Simulation summary

compound & space group & system & functional & remark & result \\
\hline
3R-MoS$_{2}$ & R3m & Sc$_{Mo}$ center & r2SCAN+rVV10 with HSE06 band edges & this method missed its lab check & highest stable charge 0.00 e \\
antipolar o-ZrO$_{2}$ (210) film (Pbca, freestanding, 3 cation layers thick) & - & indexed on a 10.1 × 5.3 × 5.1 Å cell, bare & r2SCAN+rVV10 & not checked against measurements; it may have no barrier to the lower form; only metastable & energy above the lowest structure found for this film 201 meV per cation \\
reaction Ni(CH3C(CH2)CH3)Cl* → NiCl* + CH3C(CH2)CH3* on Al-terminated NiAl(100) & - & - & harmonic transition-state theory on optB88-vdW//rev-vdW-DF2 & the same calculation in rev-vdW-DF2 missed its lab check on barriers; the barrier may be too low, as DFT didn't follow the whole path & log10 of the backward rate constant in s⁻¹ (300 °C, per site at unit coverages) 5.3 \\
metathesis reaction TaHBr$_{4}$ + AlH$_{3}$ → TaH$_{2}$Br$_{3}$ + AlH$_{2}$Br in the gas phase & - & - & r2SCAN-D4//ωB97X-D3(BJ) & not checked against measurements & reaction enthalpy at 298 K -18.2 kJ/mol \\
rutile O$_{2}$Sn & P4$_{2}$/mnm & Sc$_{Sn}$ center, charge 0, spin 1/2, about Cs symmetry, nucleus: Sn with 6 O at 2.06 to 2.08 Å, 4.8 Å from the atom with the most spin, mean of 2 alike & PBEsol on HSE06 geometries & the isotropic part lacks core polarization & isotropic ¹¹⁹Sn hyperfine coupling a 24.5 MHz; axial ¹¹⁹Sn hyperfine coupling b (A∥ = a + 2b) -0.15 MHz \\
clean Si(100)-p(2×2) with buckled dimers & - & C atom (in C5H5; bonded to H and 2 C; C-C 1.36 to 1.47 Å; one of 2 alike) of the adsorbed product of the step MgCp2 → Mg(C5H5)* + C5H5*, coverage 0.85 per nm² & HSE06 ΔSCF on r2SCAN+rVV10 geometries & its lab check passed, but had no case like this; the product may have lower forms; less sure, as electrons probably drifted into a level that the hole pulls down & core-level C 1s binding energy (from the vacuum level of the adsorbate-free surface, calibrated to one measured line) 289.72 eV \\
oxygen interstitial close to the amorphous Al$_{2}$O$_{3}$/amorphous In$_{3}$GaZn$_{2}$O$_{8}$ interface & - & 2.6 Å into the amorphous In3GaZn2O8 from interface 2, bonded to 1 O + 1 Zn at charge +1, bonded to 1 Ga + 1 In + 1 Zn at charge -2 & TASK & one site in one model; not converged with the cell's size; its depth differs with its charge; the same calculation in HSE06 missed its lab check & effective correlation energy U (charge 0) 0.70 eV \\
gas-phase reaction Ru(cymene) + C6H5OH → RuH(OC6H5)(cymene) & - & second reactant: a molecular model of a phenolic hydroxyl; surface modeled: an oxidised carbon mask, or a resist; cymene: p-cymene & transition-state theory with Eckart tunneling on PW6B95-D3(BJ)//ωB97X-D3(BJ) (ωB97X-V for some structures) & not checked against measurements; another of the model's groups binds in the highest saddle, which may lie too low; needs a change of spin, so may be far slower; another path, which needs no crossing of spins, may set the rate; overstated, as the saddle lies below the reactants & log10 of the rate constant in cm³ molecule⁻¹ s⁻¹ (100 °C, singlet path, high-pressure limit) -9.6; log10 of the rate constant in cm³ molecule⁻¹ s⁻¹ (200 °C, singlet path, high-pressure limit) -10.7; log10 of the rate constant in cm³ molecule⁻¹ s⁻¹ (300 °C, singlet path, high-pressure limit) -11.8; log10 of the rate constant in cm³ molecule⁻¹ s⁻¹ (400 °C, singlet path, high-pressure limit) -12.5 \\